Calculated properties

C12H10MnN2O6 [C2/c]
functional: r2SCAN+rVV10 and HSE06
optical dielectric constant: 3.06
ε_ion: 1.31
index of refraction (n): 1.75
birefringence Δn: 0.312
below-bandgap Fresnel reflectance: 0.074
electronic contribution to the polarizability: 27.3 Å³ per formula unit

CsBi2Br7 [P-1], electrons
functional: r2SCAN+SOC
S (600 K, doping 1e+18 cm⁻³): -710 μV K⁻¹
S (600 K, doping 1e+19 cm⁻³): -511 μV K⁻¹
S (600 K, doping 1e+20 cm⁻³): -311 μV K⁻¹
S (600 K, doping 1e+21 cm⁻³): -94 μV K⁻¹

Cu₂SiTe₂Se [#36]
functional: r2SCAN
longitudinal piezoelectric e constant maximised over direction: 0.51 C/m2
highest longitudinal piezoelectric charge constant d: 4.8 pC/N
maximum shear piezoelectric coefficient d: 8.5 pC/N
magnitude of dh: 2.7 pC/N
piezoelectric voltage constant g33 maximized over crystal orientation: 30.9 mV m/N
(k_t²)_max: 1.4 %

ruarsite (RuAsS) [#14]
functional: r2SCAN
remark: without LO-TO splitting
highest Γ-point phonon frequency: 447 cm-1